Q: What does HSE06 on r²SCAN geometries give for a Ga atom (bonded to 4 O; 3.61 Å from the defect) at interstitial H (charge -1; as H on metal; nearest metals Zn at 1.7 Å, In at 1.8 Å, In at 2.8 Å, Ga at 3.3 Å and Zn at 3.5 Å) in a-InGaZnO$_{4}$ (cooling rate 3 K/ps) (remark: such values missed their lab check; a learned potential made the glass; usually not the lowest form at this charge)?
A: The ⁷¹Ga C_Q is 15.4 MHz.